DFT results

SnPb3Se2Te2 (space group Imm2) / DFT (r2SCAN) / crystal density 7.517 g/cm^3 / mean NN distance 3.032 angstrom / cell parameter a 6.335 angstrom / b 6.355 angstrom / lattice parameter c 12.66 angstrom / average nearest-neighbor distance around Pb (CN = 6) 3.177 angstrom
Fr3KBrCl3 (space group Amm2) / hybrid DFT (HSE06) / crystal density 4.199 g/cm^3 / mean NN distance 3.445 angstrom / cell parameter a 4.969 angstrom / b 14.21 angstrom / lattice parameter c 10.02 angstrom / average nearest-neighbor distance around Br (CN = 6) 3.591 angstrom
NbV2B6 (space group R-3m) / DFT (r2SCAN) / crystal density 5.750 g/cm^3 / mean NN distance 1.939 angstrom / cell parameter a 5.251 angstrom / lattice parameter c 9.421 angstrom / average nearest-neighbor distance around V (CN = 12) 2.348 angstrom / average nearest-neighbor distance around Nb (CN = 12) 2.357 angstrom
AgAuIn2Sn2 (space group P-4m2) / DFT (r2SCAN) / crystal density 8.662 g/cm^3 / mean NN distance 2.883 angstrom / average nearest-neighbor distance around Ag (CN = 8) 2.890 angstrom / average nearest-neighbor distance around Au (CN = 8) 2.882 angstrom
NaCu3Hg2Ge2S8 (space group C2) / hybrid DFT (HSE06) / crystal density 4.979 g/cm^3 / mean NN distance 2.314 angstrom / cell parameter a 7.862 angstrom / b 10.93 angstrom / lattice parameter c 7.891 angstrom / β angle of the conventional unit cell 90.05 deg
Pb6Sn6S8TeSe3 (space group Cm) / DFT-PBEsol / crystal density 6.886 g/cm^3 / mean NN distance 2.911 angstrom / cell parameter a 41.60 angstrom / b 4.186 angstrom / lattice parameter c 7.244 angstrom / β angle of the conventional unit cell 99.94 deg
Ca2MgHf9N3 (space group P-3m1) / DFT (r2SCAN) / crystal density 10.38 g/cm^3 / mean NN distance 2.451 angstrom / cell parameter a 6.416 angstrom / lattice parameter c 7.865 angstrom / average nearest-neighbor distance around Mg (CN = 12) 3.182 angstrom / average nearest-neighbor distance around Ca (CN = 12) 3.224 angstrom
Ba2Sr2PbGeS8 (space group Pm) / DFT (r2SCAN) / crystal density 4.152 g/cm^3 / mean NN distance 2.552 angstrom / cell parameter a 6.987 angstrom / b 6.911 angstrom / lattice parameter c 8.581 angstrom / β angle of the conventional unit cell 107.8 deg